When monoclinic silver lead bromide Ag2PbBr4(110) [#12] (thickness t = 12.7 Å) is calculated with PBEsol, the specific surface energy is 0.16 J/m^2.
We ran SOGGA on the (100) surface of ScRhCuSi2 [I-4m2] (3.8 Å film) and found that its density of states within about 0.2 eV of the Fermi energy is 0.625 states/eV per atom.
We ran r2SCAN on a niobium atom occupying a tungsten lattice site in tetragonal W-Mo-Pd compound WMoPd4 [#123] (1/9 substitution) and found that its density of states within about 0.4 eV of the Fermi energy is 0.716 states/eV per atom.
When the (100) surface of Hf3Sb [I-4] (11.1 Å film) is calculated with HSE06, the density of states within about 0.2 eV of the Fermi energy is 0.415 states/eV per atom.